Calculated properties

crystal & space group & theory & cell volume per atom [Å3/atom] \\
\hline
Ca2Cu2NAs & P-6m2 & r²SCAN & 17 \\